DFT results

* PbBe2LiGe(100) slab in P4/nmm, #129, 7.9 Å film: DFT-PBE average DOS within approximately ±0.2 eV of the Fermi level 0.176 states/eV per atom
* Mo4S3Te5 in Pm, #6, nanosheet, 2 layers: PBE+D3(BJ) average DOS within approximately ±0.2 eV of the Fermi level 0.349 states/eV per atom
* FeNiB2 in Pmn21, (100) surface, 7.7 Å film: DFT-PBE (remark: doubtful) average DOS within approximately ±0.2 eV of the Fermi level 0.511 states/eV per atom
* NiRuGe2(110) slab in P4/mmm, #123, 8.5 Å film: DFT-r2SCAN average DOS within approximately ±0.2 eV of the Fermi level 0.629 states/eV per atom
* Hf2Te3S3 in Pm, #6, nanosheet, 2 layers: PBE+D3(BJ) average DOS within approximately ±0.2 eV of the Fermi level 0.188 states/eV per atom
* Si2GeSn(010) slab in Cm, #8, 7.7 Å film: revPBE average DOS within approximately ±0.2 eV of the Fermi level 0.355 states/eV per atom
* PdNiSi in P-62m, (10-10) surface, 5.3 Å film: DFT-r2SCAN average DOS within approximately ±0.2 eV of the Fermi level 0.376 states/eV per atom
* Ge5SiC2(11-20) slab in P3m1, #156, 5.4 Å film: DFT-PBEsol average DOS within approximately ±0.2 eV of the Fermi level 0.425 states/eV per atom